Formula, Space group, Case, Method, Remark, E_form [eV/atom], observed
PdAg3Sn4, "P2/m, No. 10", -, PET-OMAD-S (machine-learned potential), -, -0.13, -
TaNbC2, P-6m2, P-6m2 order with 62% unlike pairs, LDA, doubtful: it includes the strain energy of another functional's geometry, -0.21, -
SmW3Ni9, Imm2, -, PBE, -, -0.12, -
LiTb4CrO8, "Cmmm, No. 65", -, PBE+U, -, -3.36, -
Ta3Nb2C5, "C2/m, No. 12", -, rev-vdW-DF2, doubtful: it includes the strain energy of another functional's geometry, -0.67, -
fluorite TiO2, -, -, LAK, -, -3.14, TiO2 (phase not stated): formation enthalpy = -944.7 kJ/mol (298 K)
CoNi2Cu, "P2/m, No. 10", -, PBE, doubtful: it includes the strain energy of another functional's geometry, 0.10, -
PtNi5Al2, "R-3m, No. 166", -, PET-OMat-S (machine-learned potential), -, -0.41, -